Formula & Symmetry & Functional & Remark & Energy of mixing from MgI2 and ZnI2 in the P-3m1 structure [meV/atom] \\
\hline
monoclinic MgZnI$_{4}$ & P2/m, No. 10 & LDA & doubtful: it includes the strain energy of another functional's geometry & 6.468 \\